Computed values

Compound  Symmetry  Method  Transparency bandwidth above the lowest plasmon energy [eV]  Energy width of the hyperbolic regime [eV]  Chroma C*  CIE 1976 lightness (L*)  a*  b* color value (+ yellow, − blue)
monoclinic Ta4BS5  C2/m, No. 12  DFT-r2SCAN  0.00  0.69  3  73.2  -1  -3
cubic Y3GaN  Pm-3m, No. 221  DFT-r2SCAN  0.34  0.00  5  78  5  2
Sr4Nb5O15  C2/m  r²SCAN+rVV10  2.50  0.00  50  22  48  -11
bilayer perovskite Sr3Rh2O7  -  DFT-r2SCAN  0.48  0.11  22  65  -5  21
tetragonal ordered ScSe0.8S0.2  I4/m, No. 87  DFT-r2SCAN  0.00  0.00  47  69.8  8  46
Sr4InO5  I4  r²SCAN+rVV10  1.55  1.12  7  42  0.00  -7
Sc4TiN5  I4/mmm  DFT-r2SCAN  0.33  0.00  8  58.3  -6  -5
trigonal YHf2N3  P-3m1, No. 164  DFT-r2SCAN  0.24  0.00  35  94  -10  34